Task: estimate the HSE06+D3(BJ) result for ordered As$_{0.5}$P$_{0.5}$Bi$_2$ (Cm).
Answer: density of states within about 0.4 eV of the Fermi level 0.101 states/eV per atom